intergranular Mn in bcc Mo (Σ19 (116)[11̄0] symmetric tilt boundary), solute in place of Mo, solute density per area 3.27 nm⁻² by PBEsol + Landauer transport (remark: the same calculation in r2SCAN missed its lab check on pure metals' clean boundaries; what a magnetic solute adds depends strongly on the functional; the functionals differ on the solute's moment; may not be converged; the boundary changed form in its last relaxation; its magnetic state is unsure) => solute-induced increase in specific grain boundary resistance -0.161 fΩ m², specific resistance 0.659 fΩ m², mean electron reflection probability 45.6 %, Landauer conductance per unit area 0.6922 ×10¹⁵ S/m²
Zn-decorated (101̄3)[12̄10] symmetric tilt grain boundary in hcp Ru, solute in place of Ru, solute density per area 1.5 nm⁻² by LAK + Landauer transport (remark: the same calculation in r2SCAN missed its lab check on pure metals' clean boundaries; may not be converged) => solute-induced increase in specific grain boundary resistance 0.079 fΩ m², specific resistance 0.398 fΩ m², mean electron reflection probability 41.4 %, Landauer conductance per unit area 1.040 ×10¹⁵ S/m²
B at the Σ5 (210)[001] symmetric tilt grain boundary in fcc Cu, interstitial, 1.17 solute atoms per nm² by PBEsol + Landauer transport (remark: the same calculation in r2SCAN missed its lab check on pure metals' clean boundaries; may not be converged) => solute-induced increase in specific grain boundary resistance 0.022 fΩ m², specific resistance 0.161 fΩ m², mean electron reflection probability 15.7 %, Landauer conductance per unit area 0.9771 ×10¹⁵ S/m²
O_i at the Σ5 (210)[001] STGB in NiAl (CsCl type), 5.45 solute atoms/nm² by r2SCAN + Landauer transport (remark: this method missed its lab check on pure metals' clean boundaries; the solute changed the boundary's structure; may not be converged) => solute-induced increase in specific grain boundary resistance 0.676 fΩ m², specific resistance 1.49 fΩ m², mean electron reflection probability 60.3 %, Landauer conductance per unit area 0.4038 ×10¹⁵ S/m²